First-principles data

According to r2SCAN, monoclinic Zr4RuSi4 [C2/m, No. 12] has a density of states within about 0.2 eV of the Fermi level of 0.430 states/eV per atom.
At the LDA level, tetragonal CaCoNiGe2 [I-4m2, No. 119] shows a density of states within about 0.2 eV of the Fermi level of 0.786 states/eV per atom, a largest spin moment on one atom of 0.000 μB and a spin polarisation near the Fermi level of 2.34 %.
At the PBEsol level, trigonal ZrTiVN3 [P3m1, No. 156] (biaxially strained by +2.4% in the (0001) plane) shows a density of states within about 0.2 eV of the Fermi level of 0.539 states/eV per atom, an energy relative to the unstrained cell of 16.01 meV/atom and a mean in-plane stress, positive in tension of 10.29 GPa.
According to AM05, monoclinic ZrTi2PdSi4 [Pm, No. 6] (biaxially strained by +1.6% in the (010) plane) has a density of states within about 0.2 eV of the Fermi level of 0.471 states/eV per atom.
According to r2SCAN, tetragonal SrAu2Ga2 [P4/nmm, No. 129] has a density of states within about 0.2 eV of the Fermi level of 0.421 states/eV per atom.
According to HSE06, orthorhombic LaNi4Si [Cmmm, No. 65] has a density of states within about 0.2 eV of the Fermi level of 0.404 states/eV per atom.
At the PBEsol level, orthorhombic Ir2InB [Cmcm, No. 63] (remark: doubtful: the average over energy may be far from the value at the Fermi level itself, and can even change the other way) shows a density of states within about 0.2 eV of the Fermi level of 0.312 states/eV per atom.
At the HSE06 level, trigonal Ba2Cu6In [P-3m1, No. 164] (lattice parameters set to Ba2Ag6In values) shows a density of states within about 0.2 eV of the Fermi level of 0.439 states/eV per atom.